{"compound": "ZrSn₃Te₈", "space_group": "P2/m", "method": "r2SCAN+D3(BJ)", "density of electronic states g(E) within roughly 0.4 eV on either side of the Fermi level [states/eV per atom]": 0.496}
{"compound": "Ru₂NiB₂", "space_group": "P4/mbm", "method": "r2SCAN", "density of electronic states g(E) within roughly 0.4 eV on either side of the Fermi level [states/eV per atom]": 0.621}
{"compound": "Ta₅Sb₄", "space_group": "I4/m", "method": "r2SCAN-L", "density of electronic states g(E) within roughly 0.4 eV on either side of the Fermi level [states/eV per atom]": 0.403}
{"compound": "Na₂MgIrO₄", "space_group": "P2/m", "system": "Cl atom occupying an O lattice site (6-fold site), substituted fraction x = 1/16", "method": "PBEsol", "density of electronic states g(E) within roughly 0.4 eV on either side of the Fermi level [states/eV per atom]": 0.421, "spin polarisation in the vicinity of the Fermi level [%]": -14.03, "M_tot per cell [μB]": 1.449, "highest spin magnetic moment among all atomic sites [μB]": 0.301}
{"compound": "NbAgGa2", "space_group": "P4/mmm", "system": "Ge substituting for Ga, 1 in 16", "method": "r2SCAN+rVV10", "density of electronic states g(E) within roughly 0.4 eV on either side of the Fermi level [states/eV per atom]": 0.302}
{"compound": "Cu₇Al", "space_group": "Fm3̄m", "method": "r2SCAN", "density of electronic states g(E) within roughly 0.4 eV on either side of the Fermi level [states/eV per atom]": 0.279}
{"compound": "Ta₆TiC₇", "space_group": "R3̄m", "system": "Mo atom occupying a Ta lattice site (site 3 of 3), dopant: Mo, 16.7%", "method": "PBEsol", "density of electronic states g(E) within roughly 0.4 eV on either side of the Fermi level [states/eV per atom]": 0.348}
{"compound": "BaSrCaFeO6", "space_group": "F-43m", "method": "PBEsol", "density of electronic states g(E) within roughly 0.4 eV on either side of the Fermi level [states/eV per atom]": 0.492, "spin polarisation in the vicinity of the Fermi level [%]": -41.29, "highest spin magnetic moment among all atomic sites [μB]": 2.205}